Simulation summary

Calculations on Si(OH)F2-OSiH3 + NH4⁺/F⁻ (aqueous Si–O cleavage, SiO2 cluster model) (3 additional explicit water molecules, 1 M preassociated etchant, associative pathway) with LC-ωPBE-D3(BJ)/SMD//B3LYP-D4 (remark: this method missed its lab check) yield a free energy of activation ΔG_act (25 °C, max. rise from reactants or any prior minimum) of 54.2 kJ/mol and a log10 k (Eyring, per bond, k in s⁻¹, 25 °C, 1 M preassociated etchant) of 3.3.